We ran r²SCAN ΔSCF on r²SCAN+rVV10 geometries on a Cl atom (bonded to 2 Zr of the surface) of reacted PCl3 (split into Cl2P (on O and Zr) and Cl (on Zr)) on bare monoclinic ZrO2(-111) (coverage 0.75 per nm²) (remark: not checked against measurements; other products may be lower) and found that its EB(Cl 2p3/2) − EB(Cl 2p3/2, Cl bonded to P in PCl3 gas) is -3.13 eV, its initial-state contribution to the Cl 2p3/2 core-level shift relative to Cl bonded to P in gas-phase PCl3 is -1.63 eV and its final-state contribution to the Cl 2p3/2 core-level shift relative to Cl bonded to P in gas-phase PCl3 is -1.50 eV.
We ran PBEsol ΔSCF on r²SCAN+rVV10 geometries on a Cl atom (bonded to Ti of the surface; one of 3 alike) of reacted WCl6 (split into Cl3W (on Si and Ti) and 3 × Cl (on Ti)) on bare C54-TiSi2(001) (coverage 0.64 per nm²) (remark: not checked against measurements; the thin slab distorts; the surface is metastable, as it has a lower form; other products may be lower) and found that its BE(Cl 2p3/2) + Φ(adsorbate-free surface) − BE(Cl 2p3/2, Cl bonded to W in WCl6 gas) is -3.90 eV.
When a Cl atom (in Cl3Ti; bonded to Ti, and to Si of the surface; one of 2 alike) of reacted TiCl4 (split into Cl3Ti (on Ge and Si) and Cl (on Si)) on adsorbate-free (100) surface of Si0.5Ge0.5 with p(2×2)-ordered tilted dimers (adsorbed at a surface density of 0.82 × 10¹⁴ per cm²) is calculated with PBEsol ΔSCF on r²SCAN+rVV10 geometries (remark: not checked against measurements; one random arrangement of the alloy; other products may be lower), the EB(Cl 2p3/2) − EB(Cl 2p3/2, Cl bonded to Ti in TiCl4 gas) is -1.56 eV.
We ran HSE06 ΔSCF on r²SCAN+rVV10 geometries on a Cl atom (bonded to Al of the surface) of reacted Si2Cl6 (split into Cl4Si2 (on Al and N) and 2 × Cl (on Al)) on bare AlN(10-10) (coverage 1.08 per nm²) (remark: not checked against measurements; other products may be lower) and found that its EB(Cl 2p3/2) − EB(Cl 2p3/2, Cl bonded to Si in Si2Cl6 gas) is -3.70 eV.
We ran r²SCAN ΔSCF on r²SCAN+rVV10 geometries on a Cl atom (bonded to Mo, and to In of the surface) of intact adsorbed MoO2Cl2 on pristine In0.5Ga0.5As (110) facet (adsorbed at a surface density of 0.69 × 10¹⁴ per cm²) (remark: not checked against measurements; the alloy is an ordered stand-in) and found that its EB(Cl 2p3/2) − EB(Cl 2p3/2, Cl bonded to Mo in MoO2Cl2 gas) is -2.88 eV, its initial-state contribution to the Cl 2p3/2 core-level shift relative to Cl bonded to Mo in gas-phase MoO2Cl2 is -0.77 eV and its final-state contribution to the Cl 2p3/2 core-level shift relative to Cl bonded to Mo in gas-phase MoO2Cl2 is -2.11 eV.
When a Cl atom (in CH3Cl2Si; bonded to Si; accepting an H bond from O) of reacted SiMeCl3 (split into CH3Cl2Si (on Hf and O) and Cl (on Hf)) on surface-hydroxylated m-HfO2(-111) (2.3 OH_t and 2.3 OH_br per nm²) (adsorbed at a surface density of 0.76 × 10¹⁴ per cm²) is calculated with r²SCAN ΔSCF on r²SCAN+rVV10 geometries (remark: not checked against measurements; other products may be lower), the core-level Cl 2p3/2 binding-energy shift (relative to Cl bonded to Si in gaseous SiMeCl3) is -1.10 eV, the initial-state part of the Cl 2p3/2 shift (relative to Cl bonded to Si in gaseous SiMeCl3) is -0.02 eV and the final-state (screening) part of the Cl 2p3/2 shift (relative to Cl bonded to Si in gaseous SiMeCl3) is -1.08 eV.
We ran HSE06 ΔSCF on r²SCAN+rVV10 geometries on a Cl atom (in ClHO2V; bonded to V) of the adsorbed product of the step O-VOCl2* + H2O → O-VOCl(OH)* + HCl (earlier: VOCl3 binds at O-H and loses Cl as HCl) on (101) face of alpha-cristobalite SiO2 carrying 4.9 hydroxyls per square nanometre as single silanols (adsorbed at a surface density of 0.61 × 10¹⁴ per cm²) (remark: not checked against measurements; the product may have lower forms) and found that its EB(Cl 2p3/2) − EB(Cl 2p3/2, Cl bonded to V in VOCl3 gas) is -1.08 eV.
We ran RPBE ΔSCF on r²SCAN+rVV10 geometries on a Cl atom (bonded to Ge) of intact adsorbed GeCl4 on clean NiSi(010) surface (indexed in Pnma with b as the shortest axis) (adsorbed at a surface density of 0.89 × 10¹⁴ per cm²) (remark: not checked against measurements; the thin slab distorts; the surface is metastable, as it has a lower form; partly dissociated, with a bond stretched by over 18%; at best metastable, as a reacted form is lower; a charge-transfer final state, so the main line may lie higher) and found that its BE(Cl 2p3/2) + Φ(adsorbate-free surface) − BE(Cl 2p3/2, Cl bonded to Ge in GeCl4 gas) is -3.22 eV.